Calculations on TaWNi3Cu [No. 160] with MACE-MPA-0 (machine-learned potential) yield a lowest zone-center optical phonon frequency (negative if imaginary) of 50.81 cm^-1.
Calculations on BaHfO2S [No. 123] with SevenNet-l3i5 (machine-learned potential) yield an E_form of -2.72 eV per atom.
Calculations on Li2AsPS6 [No. 8] with GW (G₀W₀@PBE) yield a theoretical energy gap of 2.88 eV.
Calculations on Ba2CaTeO6 [I4/m] with HSE06@PBE yield a theoretical Eg^dir of 5.161 eV.
Calculations on ordered W0.25Mo0.75Se2 [No. 44] (biaxially strained by +1.6% in the (010) plane) with GFN1-xTB (tight binding) yield a theoretical Eg^dir of 1.197 eV.
Calculations on HfSeTe [No. 164] with RPBE (remark: doubtful: it includes the strain energy of another functional's geometry) yield an E_form of -0.87 eV per atom.
Calculations on a 2D sheet of TiTaS2Te2 (with the lattice vectors of HfTaS2Te2) with GGA-PBE yield a vacuum work function of 4.85 eV.
Calculations on K2BaSi4 [No. 46] with GGA-PBE yield an a-axis length of 10.04 Å, a lattice parameter b of 19.20 Å, a lattice parameter c of 8.971 Å, a density of 2.520 g/cm3, an average nearest-neighbor distance ⟨dNN⟩ of 2.805 Å and a minimum first-shell distance around Si of 2.404 Å.
Calculations on ZrNbSi2 [Immm] with r²SCAN yield a volume per atom of 16.9 Å³/atom.
With r²SCAN, we obtain for SnSi7C8 [P3m1] a theoretical Eg^dir of 2.608 eV.
Calculations on MnFe3Pt4 [I4/mmm] with GGA-PBE (remark: not the ground state) yield a density of 14.69 g/cm3, an average nearest-neighbor distance ⟨dNN⟩ of 2.700 Å, an a-axis length of 5.499 Å, a lattice parameter c of 7.497 Å and an average Pt-site bond length (12 nearest neighbors) of 2.717 Å.
With r²SCAN+rVV10, we obtain for ordered Mg0.5Cd0.5CuO2 [No. 99] (at 7.5 GPa) a volume per atom of 11.1 Å³/atom.
Calculations on B2 NiZn with GGA-PBEsol (remark: without LO-TO splitting) yield a highest Γ-point phonon frequency of 251 cm^-1.
Calculations on L12 Pt3Ga [Pm-3m] with RPBE yield a D(E) averaged from about 0.2 eV below to about 0.2 eV above EF of 0.662 states/eV per atom.
Calculations on ZrTi2GeO8 [No. 3] (+3% [010] uniaxial strain) with LDA yield a volume per atom of 11.6 Å³/atom.
With GGA-PBEsol, we obtain for PtNiSi2 [Pmn21] (-1% uniaxial strain along [100]) a D(E) averaged from about 0.2 eV below to about 0.2 eV above EF of 0.289 states/eV per atom, a strain energy of 0.588 meV per atom and a tension-positive uniaxial stress of -1.270 GPa.